Simulation summary

alpha-Bi₂SeO₅; rVV10; average electron effective mass 0.63 m_0
CsAgAu₂Se₂ [C2/m], -1.6% (001) biaxial strain; GGA-PBEsol; average electron effective mass 0.42 m_0
B₂Sc₃N₄P [I4̄m2]; rMS-RPBEl; average electron effective mass 0.54 m_0
C₈H₈ClNO₆ [P1̄], external pressure of 4 GPa; r²SCAN+D3(BJ); average electron effective mass 2.00 m_0
ScInAlN₃ [P3m1], +2.4% [0001] uniaxial strain, lateral dimensions fixed; GGA-PBEsol; average electron effective mass 0.24 m_0
CaCuSbTe₃ [P2₁/m]; GGA-PBEsol; average electron effective mass 0.21 m_0
AlGaTe₂ [Cm], -3% (001) biaxial strain; HSE06+D3 (remark: doubtful); average electron effective mass 0.28 m_0
C8H6Se2 [P21/c]; HSE06+D3 (remark: doubtful: two programs disagree under rVV10); average electron effective mass 2.28 m_0
Na2SrMnP2O8 [P-3m1]; GGA-PBEsol; average electron effective mass 1.07 m_0
ilmenite-type zinc metatitanate, -0.5% uniaxial strain parallel to [0001]; revTPSS; average electron effective mass 3.07 m_0
Ca2BO3F [R-3c]; r²SCAN; average electron effective mass 0.68 m_0
scandium sesquisulfide [Fddd], (001) in-plane biaxial strain of +2.4%, no out-of-plane cell relaxation; r²SCAN (remark: doubtful); average electron effective mass 0.54 m_0